Calculated properties

[Stillinger-Weber (force field)] ordered HgSe0.5S0.5 (space group Cm, monoclinic): transverse sound velocity vt of the polycrystalline aggregate = 1.631 km s⁻¹, elastic-constant Debye temperature TD = 182.7 K
[HISS] D011 NiAl3, Al-site As (3-fold site), sublattice concentration 1/24: density of states within about 0.4 eV of the Fermi energy = 0.211 states/eV per atom
[HSEsol] CrAl2, (001) slab, roughly 12 Å in thickness, outermost Al sites occupied by Ga: density of states within about 0.2 eV of the Fermi energy = 0.351 states/eV per atom, spin polarisation near the Fermi level = -24.02 %, highest spin magnetic moment among all atomic sites = 3.705 Bohr magnetons
[rev-vdW-DF2] ordered In0.625Ga0.375Se0.625S0.375 (space group Cm, monoclinic): E_f = -0.54 eV per atom
[r²SCAN] (010) La2PdCu surface (space group Amm2, orthorhombic), slab thickness = 7.9 Å: WF = 2.93 eV
[GGA-PBEsol] Hf2V3Fe (space group R-3m, rhombohedral): density of states within about 0.4 eV of the Fermi energy = 1.046 states/eV per atom
[r²SCAN] (100) YFeGe surface (space group I4/mmm, tetragonal), slab thickness = 6.0 Å (remark: doubtful: it includes the strain energy of another functional's geometry): specific surface energy = 1.44 J/m2
[MACE-MPA-0 (machine-learned potential)] CoCu3Sn6 (space group P3m1, trigonal): G_VRH = 25.25 GPa, Young's modulus E in the Hill approximation = 67.60 GPa, maximum zone-centre vibrational frequency of the computational cell = 178.3 cm-1, formation energy referenced to the P63/mmc phases of Cu2Sn3 and Co2Sn3 = -10.56 meV atom⁻¹, Hill-averaged Poisson ratio = 0.339, longitudinal sound velocity vl (polycrystalline) = 3.653 km s⁻¹
[HSE06+D3(BJ)] TiVSn2S8 (space group P2/m, monoclinic), atomically thin sheet, 1-layer-thick film (remark: doubtful): electron affinity = 6.06 eV
[GGA-PBEsol] InGaAs2 (space group P-4m2): mean atomic volume = 25.4 A^3/atom
[rev-vdW-DF2] CaRhBi2 (space group P4/nmm, tetragonal): density of states within about 0.2 eV of the Fermi energy = 0.708 states/eV per atom
[HSE] CaAg5F8 (space group I-4, tetragonal), Ag-site Au (4-fold site), sublattice concentration 1/10 (remark: doubtful: the cell isn't fully relaxed): density of states within about 0.4 eV of the Fermi energy = 0.000 states/eV per atom
[HSE] Co2NiGa3 (space group P-3m1, trigonal): density of states within about 0.4 eV of the Fermi energy = 0.261 states/eV per atom, spin polarisation near the Fermi level = -11.44 %, highest spin magnetic moment among all atomic sites = 1.566 Bohr magnetons
[GGA-PBEsol] Co2ZrSi2 (space group I4/mmm, tetragonal), Co-site In, with 25% indium: density of states within about 0.4 eV of the Fermi energy = 0.545 states/eV per atom
[HSE] ordered Mg0.5Zn1.5Rh (space group P21/m, monoclinic) (remark: doubtful: it includes the strain energy of another functional's geometry): E_f = -0.51 eV per atom
[PET-OMat-S (machine-learned potential)] (010) PtNi3Si4 surface (space group P21/m, monoclinic), slab thickness = 8.5 Å: specific surface energy = 1.55 J/m2